Calculated properties

crystal; case; functional; remark; result
a-SiO2 slab with 4.1 surface OH per nm²; "bis(cyclopentadienyl)cobalt adsorbed on a full inhibitor layer of acetic acid (bound by AcOH + OH* → C2H3O2* + H2O; 3.4 per nm²), less one molecule per cell,, 1.45 nm² supercell"; r2SCAN+rVV10; "one patch of a glass that a learned potential made; the slab has a lower form"; "d_min(H_molecule–Si_surface) 3.02 Å; z(Co, precursor) − z(top heavy atom, undisturbed layer) 0.1 Å; Bader net charge of the adsorbate 0.03 e"
release of N,N'-dimethylacetamidinate from adsorbed Al(Me-amd)(CH3)2 as Me-amd*, leaving Al(CH3)2*, on Al/Ni-terminated NiAl(110); Me-amd: N,N'-dimethylacetamidinate; harmonic transition-state theory on optB88-vdW//rev-vdW-DF2; the same calculation in rev-vdW-DF2 missed its lab check on barriers; "log10(kf/s⁻¹) at 200 °C 9.7; log10(kf/s⁻¹) at 300 °C 10.4; log10(kf/s⁻¹) at 400 °C 10.8; base-10 logarithm of the per-site reverse rate constant in s⁻¹ at 300 °C and unit coverages 9.6; log10 of the fraction of gas-phase collisions with the surface that lead to reaction at 300 °C 0.0"